{"compound": "Si substitution for Cu at the (101)[010] symmetric tilt GB in CuAl₂ (θ phase)", "system": "most energetically favourable site, 1 impurity atom per 0.92 nm²", "method": "r2SCAN", "remark": "a lower structure of the clean boundary exists", "shortest Si-Cu distance from the solute [Å]": 2.40, "shortest Si-Al distance from the solute [Å]": 2.53, "Voronoi volume of the Si solute [Å³]": 13.9}